Simulation summary

Q: What does RPBE//r2SCAN+rVV10 give for the reaction O(surface) + 2 HF(g) → 2 F(surface) + H2O(g) on initially bare C-type (bixbyite) In₂O₃(111) after 2-for-1 substitution of F for O at 5.1 O sites per square nanometer (surface area of 1.78 nm² per cell) (remark: not checked against measurements; a rebuilt layer, which a real surface needn't reach)?
A: The mean reaction energy (from 3.4 per nm² up to this coverage) is -0.85 eV.

Q: What does r2SCAN+rVV10//rev-vdW-DF2 give for SiHI₂ at Si-terminated WSi₂(112) (tetragonal polymorph) precovered by 4.8 CH₃ per nm² (in-plane cell area 1.24 nm²) (remark: the same calculation in rev-vdW-DF2 missed its lab check on clean surfaces; the surface itself rearranges; the layer rearranges into a higher form than its reference, and a lower one may exist; an adsorbed state may be short-lived)?
A: The change in adsorption energy from the clean surface (positive if weaker) is 1.20 eV.

Task: estimate the HSE06 hybrid DFT result for carbon incorporated on the oxygen sublattice paired with hafnium incorporated on the zirconium sublattice in monoclinic zirconium dioxide in P2₁/c (charge +1, spin 1/2, on the O site with 3 Zr at a mean 2.09 Å, about C1 symmetry, nucleus: O with 2 Zr at 2.06 to 2.11 Å and 1 Hf at 2.08 Å, 2.77 Å from the atom with the most spin).
Answer: isotropic ¹⁷O hyperfine coupling a -11.2 MHz, axial ¹⁷O hyperfine coupling b (A∥ = a + 2b) -3.97 MHz, quadrupole coupling eQVzz/h of ¹⁷O -0.91 MHz, field-gradient asymmetry η 0.51, net spin on the atom (in its Voronoi cell) 0.026 electrons and net s spin on the atom (in its PAW sphere) 0.001 electrons

Q: What does HSE06 on r2SCAN geometries give for an In atom (bonded to 5 O and 1 H; to 6 O without the defect; 1.87 Å from the defect) at an O vacancy holding one H (charge +1; as H on metal; the missing O was bonded to 1 In, 1 Ga and 1 Zn; nearest metals Ga at 1.9 Å, In at 2.1 Å, Zn at 2.2 Å, Ga at 3.5 Å and Zn at 3.6 Å) in amorphous In-Ga-Zn oxide (In:Ga:Zn = 1:4:1) (remark: such values missed their lab check, which had only other elements; a learned potential made the glass)?
A: The quadrupole coupling C_Q of ¹¹⁵In is 176 MHz.